Simulation summary

1. Hf4Ru7Ge6 in Im-3m, neutral Ru-on-Hf antisite, 34-atom cell, from the pure elements: r2SCAN+SOC (remark: doubtful: it includes the strain energy of another functional's geometry) E_f 3.98 eV
2. HfZrCN in P4mm, Zr_Hf⁰ center (next to 1 C and 5 N), 48-atom host supercell, chemical potentials taken from the elemental phases: PET-OMat-S (machine-learned potential) E_f 0.01 eV
3. PdAuIn₄ in P4/mmm, Au_Pd⁰ center, 24-atom host supercell, chemical potentials taken from the elemental phases: PET-MAD-S 1.6 (machine-learned potential) E_f 0.58 eV
4. EuSeO3Cl in Pnma, neutral Se-on-Cl antisite, 24-atom cell, from the pure elements: HSE06 (remark: doubtful: it includes the strain energy of another functional's geometry) E_f 3.05 eV
5. Fe₄Rh₄Ni₅ in P1̄, V_Ni⁰ center (next to 5 Fe, 4 Ni and 3 Rh), 26-atom host supercell, chemical potentials taken from the elemental phases: HSE06 (remark: doubtful: it includes the strain energy of another functional's geometry) E_f 1.75 eV
6. KNaTeBr₆ in P312, V_Br⁰ center, 27-atom host supercell, chemical potentials taken from the elemental phases: LDA (remark: doubtful: it includes the strain energy of another functional's geometry) E_f 2.02 eV
7. MgAg6Bi in P-6m2, neutral Ag vacancy (site 2 of 2), 24-atom cell, from the pure elements: HSE06 (remark: doubtful: it includes the strain energy of another functional's geometry) E_f 0.45 eV
8. BaLaNiBiO6 in Cm, neutral Ba vacancy, 40-atom cell, from the pure elements: r2SCAN+SOC E_f 7.52 eV
9. AuCu₅Sn₃Bi₃ in P3m1, V_Cu⁰ center (site 4 of 5), 36-atom host supercell, chemical potentials taken from the elemental phases: MACE-MPA-0 (machine-learned potential) E_f 0.32 eV
10. Si₇GeSn₆ in Imm2, V_Sn⁰ center (site 2 of 6), 28-atom host supercell, chemical potentials taken from the elemental phases: r2SCAN+SOC (remark: doubtful: it includes the strain energy of another functional's geometry) E_f 2.10 eV
11. ordered Rb₀.₅K₁.₅NaAs in P3m1, Na_K⁰ center (next to 4 As, 4 K and 3 Na), 32-atom host supercell, chemical potentials taken from the elemental phases: WC (remark: doubtful: it includes the strain energy of another functional's geometry) E_f 0.09 eV
12. BeZn₃S₂Se₂ in Cmm2, V_Zn⁰ center (site 2 of 2), 32-atom host supercell, chemical potentials taken from the elemental phases: r2SCAN+D3(BJ)-ATM E_f 4.00 eV
13. Ca₂Pt₃AlGe₄ in P4̄m2, Hᵢ⁰ center, 30-atom host supercell, chemical potentials taken from the elemental phases: r2SCAN E_f 0.43 eV
14. TaW3S3Se5 in Cm, neutral Ta interstitial, 24-atom cell, from the pure elements: optB88-vdW (remark: doubtful: it includes the strain energy of another functional's geometry) E_f 1.91 eV
15. ordered InGaS₁.₅Se₁.₅ in C2, V_Se⁰ center (site 1 of 2), 30-atom host supercell, chemical potentials taken from the elemental phases: HSE06 (remark: doubtful: it includes the strain energy of another functional's geometry) E_f 2.58 eV
16. Nb₁₂PtSn₃ in Pmmm, V_Nb⁰ center (site 5 of 5), 32-atom host supercell, chemical potentials taken from the elemental phases: PET-OMAD-S (machine-learned potential) E_f 2.09 eV
17. Mn₃ZnF₈ in C222, V_F⁰ center (site 1 of 3), 36-atom host supercell, chemical potentials taken from the elemental phases: r2SCAN+rVV10 (remark: not the ground state) E_f 5.63 eV
18. Ag₃Te in Pm3̄m, V_Te⁰ center, Ag-rich limit, 32-atom supercell: r2SCAN+SOC (remark: doubtful: it includes the strain energy of another functional's geometry) E_f 1.17 eV
19. GeSiCSn in I2₁2₁2₁, Ge_Sn⁰ center, 32-atom host supercell, chemical potentials taken from the elemental phases: N12 E_f -0.33 eV
20. WO3 in P-421m, neutral W vacancy, 32-atom cell, W-rich: r2SCAN E_f 13.72 eV
21. Ag3In5 in Pmm2, neutral In vacancy (site 4 of 5), 32-atom cell, In-rich: PET-OMat-S (machine-learned potential) (remark: doubtful: it relaxed to a cell whose proportions differ from the given one's by over 8%) E_f 0.23 eV
22. Li₂PbGeCl₆ in R3, Ge_Li⁰ center (site 2 of 2), 40-atom host supercell, chemical potentials taken from the elemental phases: WC (remark: doubtful: it includes the strain energy of another functional's geometry) E_f 4.49 eV
23. VIr₂Co in P4/mmm, v_Ir⁰ center, 32-atom host supercell, chemical potentials taken from the elemental phases: r2SCAN E_f 3.11 eV
24. In₄Al₂N₃P₃ in Cm, V_In⁰ center (next to 3 N and 1 P), 36-atom host supercell, chemical potentials taken from the elemental phases: HSE06 (remark: doubtful: it includes the strain energy of another functional's geometry) E_f 3.52 eV